crystal; case; theory; remark; result
the gas-phase reaction CH3C(O)NCH2 → CH3CO + CH2N; -; r2SCAN-D4//PBE0-D3(BJ); not checked against measurements; molar enthalpy of reaction at 298 K 288.2 kJ/mol
gas-phase dissociation NbMe4 → NbMe3 + CH3; -; PBE0-D3(BJ)//ωB97X-D3(BJ); not checked against measurements; bond dissociation energy at 0 K 2.83 eV
amorphous HfO₂ with 6.7 OH per 100 Å² of surface; reaction O-H* + RuCpEt(CO)2 → O-RuEt(CO)2* + CpH (RuCpEt(CO)2 = dicarbonyl(cyclopentadienyl)(ethyl)ruthenium), cell footprint 1.19 nm²; ωB97M-V//r2SCAN+rVV10; "r2SCAN+rVV10 missed its lab check on barriers; a higher saddle may lie on the way; one patch of a glass that a learned potential made"; "activation barrier from the adsorbed state 1.77 eV; transition-state level, with the zero of energy at the separated reactants 0.67 eV"
the reaction CHNH* → HCN* + H* on Al-terminated Al3Ti(110); -; rev-vdW-DF2; -; "N-H bond length in the transition state (breaking bond) 1.57 Å; transition-state imaginary-mode wavenumber with immobile slab atoms, sign dropped 925 cm-1; ΔZPE‡ (forward) -0.22 eV"
Heusler Cu₂HfAl; -; RPBE + Boltzmann transport; the same calculation in r2SCAN missed its lab check; "electron mean free path at 295 K, ρλ/ρph 8.95 nm; electronic mean free path at 295 K, weighted by contribution to the current 9.07 nm"
gaseous NiCp(OH); name: (cyclopentadienyl)(hydroxo)nickel; PBE0-D3(BJ)//ωB97X-D3(BJ); not checked against measurements; "ionisation energy (vertical) 8.34 eV; first adiabatic ionization energy 8.09 eV"
loss of Cl⁻ from CCl₄ on gas-phase electron attachment to leave neutral CCl₃; -; PBE0-D3(BJ)//ωB97X-D3(BJ); not checked against measurements; 0 K thermochemical limit for the reaction -0.75 eV
carbon-doped oxide (SiCOH) with one CH3 for every three Si (amorphous Si₃₀C₁₀O₅₅H₃₀ model); reaction Si-O + HCl → Si-Cl + H-O of one molecule with one Si-O bond, for a single site chosen for its low-energy product, bond length 1.63 Å, the Si under attack bound to 3 O and 1 C and the departing O to 2 Si at 151° to that bond; PBE0-D3(BJ) on r2SCAN+rVV10 geometries; the glass is a bond-switching model; "calculated gamma-point energy gap of the simulation cell before exposure to the molecule 8.00 eV; calculated Eg(Γ) of the cell in the reactant complex 7.85 eV; calculated transition-state band gap at Γ 7.04 eV; calculated band gap Eg of the simulation cell (Γ point, product) 7.97 eV"
gaseous MnBr(CO); name: bromo(carbonyl)manganese; ωB97X-D3(BJ); -; "R_Mn–Br 2.334 Å; R_Mn–C 1.928 Å; θ(Br–Mn–C) 180 °"
a stack of WSe2, MoSe2 and WSe2 (bottom to top) in AbA CaC AcA stacking; sites lettered from the bottom, anions in capitals, strained to a common lattice; rev-vdW-DF2 with spin-orbit coupling; not checked against measurements; "proportion of the conduction-band-edge state localised in layer 2 from the bottom 65 %; proportion of the conduction-band-edge state localised in layer 3 from the bottom 22 %"
clean Ru(0001) surface; "RuO4 adsorbed on a full inhibitor layer of butanal (bound by butanal → C4H7O* + ½ H2; 3.8 per nm²), cell footprint 1.57 nm²"; rev-vdW-DF2//r2SCAN+rVV10; "not checked against measurements; it binds more strongly between the inhibitors; the adsorbed precursor is ionized, so this holds only at about one per cell"; molecular E_ads, negative for exothermic adsorption -0.91 eV
brookite TiO₂(100) (Pbca, free-standing slab, 6 cation layers); indices for (a, b, c) = (9.2, 5.4, 5.1) Å, 1 H₂O(ads) per 28 Å² on each side; r2SCAN+rVV10; not checked against measurements; "mean cation–anion bond length in cation layer 1 (numbered from the surface, average of the two faces) 1.892 Å; mean cation–anion bond length in cation layer 2 (numbered from the surface, average of the two faces) 1.941 Å; mean cation–anion bond length in cation layer 3 (numbered from the surface, average of the two faces) 1.944 Å"
clean Ge(001)-2x1; "reaction BH3(g) → BH2* + H* (dissociative adsorption; BH2 goes to the Ge atom and H to the Si atom) at the two atoms of one dimer (bare Ge and bare Si), cell cross-section 2.56 nm² parallel to the surface"; r2SCAN+rVV10; "not checked against measurements; other bonds change too"; reaction energy with the separated reactants as the zero of energy, to the product -1.94 eV
underdense amorphous InGaZnO₄ of density 5.24 g/cm³; "In atom (with a share of the trapped electrons; neighbours O at 2.08, 2.20, 2.25 and 2.32 Å; nearest metal In at 2.74 Å; 4.47 Å from the defect) at interstitial H (charge -1; as a hydroxyl; nearest metals Zn at 2.5 Å, In at 2.7 Å, In at 2.7 Å, Zn at 3.1 Å and In at 3.3 Å)"; r2SCAN; "a learned potential made the glass; it may ionize in a larger cell; metals trap two of the electrons, and in HSE06 such forms are almost never as stable as charge +1; includes a lasting rearrangement of the glass"; excess s-electron population in the atomic sphere over that of the same atom in the absence of the defect 0.14
gas-phase dissociative ionization e⁻ + SiMe(NEt2) → SiMe + NEt2⁺ (rearranged) + 2 e⁻; -; PBE0-D3(BJ)//ωB97X-D3(BJ); not checked against measurements; 0 K thermochemical limit for the reaction 8.98 eV
bare TiN(100); "C atom (in C5H5; bonded to H and 2 C, and to Ti of the surface; one of 2 alike) of the adsorbed product of the step RuCp2 → Ru(C5H5)* + C5H5*, coverage 0.86 per nm²"; r2SCAN on r2SCAN+rVV10 geometries; the product may have lower forms; "atoms-in-molecules (AIM) charge on C in the ground state -0.20 e; final-state partial charge on C from Bader analysis, including the charge of the core hole -1.27 e; adsorbate's uptake of Bader electrons in response to core ionisation (overstates the charge transfer) 0.57"